Nb2ZrC2 (Immm) | r2SCAN | electronic density of states near the Fermi level (within about 0.2 eV): 0.297 states/eV per atom
GaAl3P2Sb2 (P-4m2), -1% uniaxial strain along [001] | DSH | computed minimum direct band gap: 1.585 eV
SrKSb (F-43m) | HSE06 | computed minimum direct band gap: 2.149 eV
CN (Pnnm), (010) in-plane biaxial strain of -4.5%, no out-of-plane cell relaxation | mBEEF | computed minimum direct band gap: 5.746 eV
ordered WTaS3.5Se0.5 (P3m1) | HSE06+D3(BJ) | average volume per atom: 17.8 A^3/atom
diphosphorus trisulfide (Pnma) | r2SCAN+D3(BJ) | electron effective mass m*: 0.41 m_0
InPt2MgBa (I-4m2) | PET-MAD-S 1.6 (machine-learned potential) | elastic stiffness constant C44: 31.43 GPa | ν_VRH: 0.334 | longitudinal acoustic velocity (polycrystalline average): 3.430 km/s | polycrystalline transverse sound velocity: 1.713 km/s | θ_D from elastic constants: 200.2 K
MnTi4Hf (C2/m) | MACE-MPA-0 (machine-learned potential) | B_0: 140 GPa
Pb3CdS2Se2 (R3m) | HSE06 | softest optical mode frequency at q = 0 (negative if unstable): 35.74 cm⁻¹
ordered Mg0.5Cd0.5SiSb0.5P1.5 (P1) | PET-OMat-S (machine-learned potential) | isotropic shear modulus μ (Hill approximation): 31.10 GPa | Hill-averaged Young's modulus: 80.05 GPa | highest phonon frequency at q = 0 for the cell used in the calculation: 452.6 cm⁻¹ | alloy formation enthalpy from the I-4 parent compounds MgCdSi2P4 and MgCdSi2Sb4: 27.77 meV per atom | ν_VRH: 0.287 | longitudinal acoustic velocity (polycrystalline average): 5.373 km/s
Co2LiSi (Fm-3m), fixed LiRh2Si cell | r2SCAN | electronic density of states near the Fermi level (within about 0.2 eV): 0.498 states/eV per atom | average Fermi velocity: 4.506 10⁵ m/s | largest on-site spin moment: 0.000 μ_B
SnCsFBr2 (P21/m) | HSE03+SOC | computed band gap: 3.37 eV
rubidium hexafluorohafnate (P-3m1) | HSE06 | computed band gap: 9.54 eV
Hf2NbSb (P4/mmm) | HSE12s | electronic density of states near the Fermi level (within about 0.2 eV): 0.517 states/eV per atom | average Fermi velocity: 4.976 10⁵ m/s
RhNaK2H6 (P-3m1) | MS1 | formation energy from the elements: -0.41 eV per atom
BeHg3S4 (I-42m) | PBEsol (remark: without LO-TO splitting) | highest optical phonon frequency at Γ: 506 cm⁻¹